PBEsol+DMFT predicts that V3GaC (space group Pm-3m) (on the lattice of Ti3GaC) has a max. long-lived d moment (PM state) of 0.732 Bohr magnetons, a max. d-shell μ_inst of 2.006 Bohr magnetons and a quasiparticle mass enhancement of 1.733. TM gives C52H46O4 (space group P-1, no. 2) (remark: doubtful: it includes the strain energy of another functional's geometry) an E_f of -0.1 eV/atom. DFT-LDA predicts that Mn6SSe4Te (space group P3m1, no. 156) (in the Zn6SSe4Te lattice) has a net magnetization of 2.3 μB/atom. PBEsol+DMFT predicts that RuCrIr6 (space group P4/mmm, no. 123) (remark: not the ground state) has a max. long-lived d moment (PM state) of 0.945 Bohr magnetons, a max. d-shell μ_inst of 2.236 Bohr magnetons and a quasiparticle mass enhancement of 1.327. DFT-LDA gives Pd5NiGe4 (space group Pm) a density of states within about 0.2 eV of the Fermi energy of 0.204 states/eV per atom. AM05 gives FePtB2 (space group Amm2, no. 38) (in the FeCoB2 lattice) a density of states within about 0.2 eV of the Fermi energy of 0.481 states/eV per atom, a Fermi-surface average of vF of 3.065 10⁵ m/s, a degree of spin polarisation around EF of -23.04 % and a maximum atom-resolved spin moment of 0.491 Bohr magnetons. EAM (force field) gives Fe2Co3Pt4 (space group C2/m, no. 12) a G_VRH of 55.64 GPa, a polycrystalline Young's modulus (Hill) of 153.7 GPa, a Hill-averaged Poisson ratio of 0.381, a polycrystalline longitudinal elastic wave velocity vl of 4.306 km s⁻¹, an aggregate shear-wave velocity VS of 1.886 km s⁻¹ and an elastic Debye temperature θD of 272.4 K. MACE-MPA-0 (machine-learned potential) gives Sc2FeGa4Sn2 (space group I4/mmm, no. 139) an elastic stiffness constant C11 of 123.0 GPa, an elastic stiffness constant C12 of 28.38 GPa, an elastic stiffness constant C13 of 41.31 GPa, an elastic stiffness constant C33 of 138.3 GPa and an elastic stiffness constant C44 of -10.57 GPa. r2SCAN meta-GGA gives K2Se5 (space group C2/m, no. 12) an E_f of -0.7 eV/atom. DFT (PBEsol) gives RhAuCd2In2 (space group P4/mmm, no. 123) a density of states within about 0.4 eV of the Fermi energy of 0.464 states/eV per atom. r2SCAN meta-GGA gives MgCd4Zn2Te7 (space group Imm2, no. 44) (-2% [100] uniaxial strain) an average volume per atom of 33 Å3/atom. r2SCAN meta-GGA predicts that MnFe2Ni (space group P4/mmm, no. 123) (under biaxial strain of -0.8% in the (001) plane) (remark: doubtful) has a strain energy Es of 0.807 meV/atom and a mean in-plane stress σ∥ (positive = tensile) of -1.245 GPa.